Calculated properties

crystal & symmetry & case & theory & result & expt. \\
\hline
AlB2-type TiB2 & P6/mmm & -1.2% biaxial strain in the (10-10) plane & DFT (PBEsol) & lowest q = 0 optical phonon frequency ν_opt (minus sign if imaginary) 533.6 cm⁻¹ & - \\
Ga3Al2P2Sb3 & R3m & - & r2SCAN meta-GGA & lowest q = 0 optical phonon frequency ν_opt (minus sign if imaginary) 38.69 cm⁻¹; isotropic average of the lattice thermal conductivity tensor at 300 K 18.45 W/mK; lattice thermal conductivity κ⊥ (normal to c) at 300 K 21.97 W/mK; average lattice thermal conductivity of the isotopically pure crystal at 300 K 18.82 W/mK & - \\
C1 O3 Sr1 & Imm2 & - & DFT (PBEsol) & lowest q = 0 optical phonon frequency ν_opt (minus sign if imaginary) 100.9 cm⁻¹; relative permittivity εr (electronic contribution, averaged over directions) 2.761; zero-frequency electronic refractive index (directional average) 1.662 & C1 O3 Sr1 (aragonite type, Pnma): refractive index 1.62 (average over the principal directions) \\
silver zinc scandium selenide AgZnScSe3 & Cm & - & HSE06 hybrid DFT & lowest q = 0 optical phonon frequency ν_opt (minus sign if imaginary) 37.01 cm⁻¹ & - \\